{"compound": "AgAu5Zn2", "space_group": "Pbam", "method": "r2SCAN", "average Bader charge of Ag [e]": 0.16, "average Bader charge of Au [e]": -0.29, "average Bader charge of Zn [e]": 0.65}
{"compound": "SrGa4O7", "space_group": "C2/c", "method": "r2SCAN", "average Bader charge of Sr [e]": 1.67, "average Bader charge of Ga [e]": 1.94, "average Bader charge of O [e]": -1.35}
{"compound": "MgPdInSn", "space_group": "P3m1", "method": "r2SCAN", "average Bader charge of Mg [e]": 1.53, "average Bader charge of Pd [e]": -1.40, "average Bader charge of In [e]": -0.03, "average Bader charge of Sn [e]": -0.10}
{"compound": "CdPdRh2O6", "space_group": "Cmmm", "method": "r2SCAN", "average Bader charge of Cd [e]": 1.33, "average Bader charge of Pd [e]": 1.03, "average Bader charge of Rh [e]": 1.62, "average Bader charge of O [e]": -0.93}
{"compound": "K3Cr2HfSe6", "space_group": "C2/m", "method": "r²SCAN+rVV10", "average Bader charge of K [e]": 0.78, "average Bader charge of Cr [e]": 1.23, "average Bader charge of Hf [e]": 2.13, "average Bader charge of Se [e]": -1.15}
{"compound": "La6BiSb3Te2", "space_group": "C2/m", "method": "r²SCAN+rVV10", "average Bader charge of La [e]": 1.56, "average Bader charge of Bi [e]": -1.58, "average Bader charge of Sb [e]": -1.68, "average Bader charge of Te [e]": -1.38}
{"compound": "Ba2RuRhGa6", "space_group": "Immm", "method": "r2SCAN", "average Bader charge of Ba [e]": 1.12, "average Bader charge of Ru [e]": -1.01, "average Bader charge of Rh [e]": -1.14, "average Bader charge of Ga [e]": -0.01}
{"compound": "Ba2NiRhSi2", "space_group": "P-4m2", "method": "r²SCAN+rVV10", "average Bader charge of Ba [e]": 0.93, "average Bader charge of Ni [e]": -0.35, "average Bader charge of Rh [e]": -1.27, "average Bader charge of Si [e]": -0.11}